Simulation summary

crystal & space group & system & theory & remark & r$_{min}$(Si–B), charge state q = +3 [Å] & off-center displacement of Si (charge state +3) [Å] & r$_{min}$(Si–B), charge state q = +2 [Å] & off-center displacement of Si (charge state +2) [Å] & r$_{min}$(Si–B), charge state q = +1 [Å] & off-center displacement of Si (charge state +1) [Å] \\
\hline
BN & F-43m & Si on N's site & DD-RSH-CAM & this charge state isn't settled & 1.82 & 0.09 & 1.88 & 0.00 & 1.81 & 0.04 \\